Computed values

Q: What does r2SCAN+U give for F6InMnNa [P42nm]?
A: The free path beyond which half of the heat is carried at 300 K by the Boltzmann equation in r2SCAN+U is 22.6 nm and the share of the heat-carrying phonons' scattering that is by four-phonon collisions at 300 K by the Boltzmann equation in r2SCAN+U is 18.1 %.